Computed values

Q: What does PET-OMat-S (machine-learned potential) give for Ti3CuAl2 (space group P2/m)?
A: The shear modulus (Hill average) is 50.14 GPa, the Young's modulus (Hill average) is 131.0 GPa, the Poisson's ratio (Hill average) is 0.306, the longitudinal speed of sound in a polycrystal is 6.217 km/s, the transverse speed of sound in a polycrystal is 3.287 km/s and the elastic Debye temperature is 438.1 K.